Compound; Space group; System; Theory; Seebeck coefficient at 300 K (doping 1e+18 per cm³) [μV/K]; Seebeck coefficient at 300 K (doping 1e+19 per cm³) [μV/K]; Seebeck coefficient at 300 K (doping 1e+20 per cm³) [μV/K]
zinc selenide; #160; conduction-band electrons; HSE06+SOC; -242; -86; -24